First-principles data

crystal, symmetry, system, functional, remark, result
TiMo5IrAg, Pmm2, "neutral silver vacancy (VAg), cell size N_atoms = 32", DFT-PBEsol, -, electronic density of states near the Fermi level (within about 0.4 eV) 0.984 states/eV per atom
PtNi2Al3, P4/mmm, "cadmium dopant on an aluminum site (CdAl) (14-fold site), substitution level 1/12", DFT-PBEsol, -, electronic density of states near the Fermi level (within about 0.4 eV) 0.420 states/eV per atom
Hf6TiC4N3, R3m, "H substituting for N (site 3 of 3), 1 in 12", DFT-r2SCAN, -, electronic density of states near the Fermi level (within about 0.4 eV) 0.226 states/eV per atom
Zr4CoCu3, Pmm2, "neutral Zr vacancy (next to 7 Cu), 32-atom cell", HSE03, -, electronic density of states near the Fermi level (within about 0.4 eV) 0.780 states/eV per atom
NbW3S6Se2, Imm2, "bismuth dopant on a selenium site (BiSe), substitution level 1/4", DFT (LDA), -, electronic density of states near the Fermi level (within about 0.4 eV) 0.376 states/eV per atom
Mo2CrRuN4, P-3m1, "chlorine dopant on a nitrogen site (ClN) (next to 3 Mo and 3 Ru), substitution level 1/16", mBEEF, -, electronic density of states near the Fermi level (within about 0.4 eV) 0.535 states/eV per atom; spin polarization near the Fermi level -6.59 %; net μ_spin per cell 10.9 μB; max. atomic spin moment ms 2.703 μB
PdGa4Al, I4/mcm, "cadmium dopant on an aluminum site (CdAl), x_Cd = 25%", WC, doubtful, electronic density of states near the Fermi level (within about 0.4 eV) 0.297 states/eV per atom
Ba2ScP2, C2/c, "neutral phosphorus vacancy (VP), cell size N_atoms = 30", DFT-HSE06, -, electronic density of states near the Fermi level (within about 0.4 eV) 0.596 states/eV per atom